Calculated properties

- CdZn₄SeTe₄ in Imm2, No. 44, (100) surface, d_slab = 8.6 Å: r²SCAN electron affinity 3.42 eV
- ScO2 in C2/m, (010) surface, 10.1 Å film: HSE06 electron affinity 1.32 eV
- BaSiSe3 in C2/m, (001) surface, 5.3 Å film: HSE06 electron affinity 2.25 eV
- CaLa₂ZrO₆ in R3̄, No. 148, (101̄0) surface, d_slab = 6.9 Å: HISS+SOC electron affinity 1.60 eV
- ThCuAsO in P4/nmm, No. 129, (100) surface, d_slab = 7.9 Å: HSE06 electron affinity 2.84 eV
- TlGeI₃ in Pnma, No. 62, (010) surface, d_slab = 8.6 Å: HSE06 electron affinity 3.06 eV
- BaZrP₂ in R3̄m, No. 166, (112̄0) surface, d_slab = 7.8 Å: PBEsol electron affinity 3.15 eV
- In₄AlN₂As₃ in R3m, No. 160, (112̄0) surface, d_slab = 7.8 Å: HSE12 (remark: doubtful: this k-mesh is coarse for a metal) electron affinity 4.32 eV
- CsMgBr₃ in P6₃/mmc, No. 194, (101̄0) surface, d_slab = 19.6 Å: MS-PBEl electron affinity 0.98 eV
- chalcopyrite AgInSe₂, (110) surface, d_slab = 8.6 Å: LDA electron affinity 4.76 eV
- KPbP in P63mc, (11-20) surface, 6.2 Å film: HISS electron affinity 2.97 eV
- Y₂S₃ in Pnma, No. 62, (010) surface, d_slab = 7.7 Å: r²SCAN+D3(BJ) electron affinity 3.70 eV
- Sb₂S₂Te in R3m, No. 160, ultrathin sheet, 2 layers thick: PBEsol+D3(BJ)-ATM (remark: doubtful) electron affinity 4.04 eV
- Ga2Al3N5 in C2/m, (001) surface, 9.2 Å film: HSEsol electron affinity 2.63 eV
- TiSnPtS₆ in R3, No. 146, ultrathin sheet, 1 monolayer: r²SCAN+rVV10 (remark: doubtful) electron affinity 5.65 eV
- K₂HF in R3̄m, No. 166, (101̄0) surface, d_slab = 6.7 Å: r²SCAN+D4 electron affinity 1.00 eV
- Li₂Ba₂PSb in P6̄m2, No. 187, (112̄0) surface, d_slab = 9.4 Å: HSE06 electron affinity 1.93 eV
- ordered CdS₀.₂₅Se₀.₇₅ in C2/m, No. 12, (010) surface, d_slab = 3.9 Å: HSE06 electron affinity 4.00 eV
- NaLiBe₂P₂ in P3̄m1, No. 164, (112̄0) surface, d_slab = 7.3 Å: HSE06 electron affinity 2.84 eV
- MnCoO₄ in C2/m, No. 12, ultrathin sheet, 3 layers thick: HISS (remark: doubtful: this k-mesh is coarse for a metal) electron affinity 6.84 eV
- BaGeAs2 in I-42d, (110) surface, 10.5 Å film: PBEsol electron affinity 3.30 eV
- MgHg2Zn2Te5 in I-4m2, (100) surface, 6.7 Å film: PBEsol+D3 electron affinity 3.78 eV
- Ra₂SrPo₃ in P3̄m1, No. 164, (101̄0) surface, d_slab = 13.1 Å: HSE06 (remark: doubtful: the cell's symmetry or starting geometry may have kept it from a lower structure) electron affinity 2.94 eV
- Mg2Zn3Se2Te3 in R3m, (11-20) surface, 8.5 Å film: PBEsol electron affinity 3.60 eV
- BaCu2Te2 in Pnma, (010) surface, 8.8 Å film: HSEsol electron affinity 2.43 eV
- RbNaSe in P4/nmm, (100) surface, 7.2 Å film: PBEsol+D3(BJ) electron affinity 2.29 eV
- ZrNH in F4̄3m, No. 216, (110) surface, d_slab = 3.5 Å: PBEsol electron affinity 2.51 eV
- Fr₂PdH₆ in Fm3̄m, No. 225, (110) surface, d_slab = 6.4 Å: PBEsol electron affinity 1.35 eV
- LiAlO2 in I41/amd, (110) surface, 8.2 Å film: PBEsol+D3(BJ) electron affinity 1.95 eV
- ScAgTe2O8 in Cmmm, (010) surface, 10.7 Å film: HSE03 electron affinity 5.63 eV
- CuBO2 in I-42d, (110) surface, 15.2 Å film: r²SCAN electron affinity 3.45 eV
- CeO₂, (111)-cut slab, thickness ≈ 9 Å: PBEsol electron affinity 4.39 eV